HNEt2 adsorbed on α-quartz SiO2(0001) with 9.7 geminal silanols per nm², coverage 0.70 per nm², reacted: C4H12N (with H from the surface, unbound) | RPBE-D3//r2SCAN+rVV10 (remark: the same calculation in r2SCAN+rVV10 missed its lab check; other products may be lower) | reactive adsorption energy from the gas (negative if exothermic): -0.85 eV
CH₂ on Si(111) whose top Si atoms each carry one H, coverage 0.87 per nm², reacted: CH3 (with H from the surface, on Si) | HSE06-D3//r2SCAN+rVV10 (remark: not checked against measurements) | reactive adsorption energy from the gas (negative if exothermic): -4.99 eV